First-principles data

AgInS2O8 in C2/m
functional: DFT (r2SCAN)
CBM effective mass: 0.49 m0

Rb2GaF5 in P4/mmm
functional: AK13
CBM effective mass: 1.25 m0

Al6AsSb5 in Pmm2
functional: DFT (r2SCAN)
CBM effective mass: 0.24 m0

Cs3AuI2 in I4/mmm
functional: HISS+SOC
CBM effective mass: 0.55 m0

CdZn4S5 in R3m
functional: DFT (PBEsol)
CBM effective mass: 0.16 m0

Ge3H12GaN in R3m
functional: r2SCAN+D3(BJ)
remark: doubtful
CBM effective mass: 1.35 m0

NaGeP in R3m
functional: DFT-LDA
CBM effective mass: 0.27 m0

ordered Mg0.2Zn0.8Se0.4Te0.6 in I-4m2
functional: DFT (r2SCAN)
CBM effective mass: 0.13 m0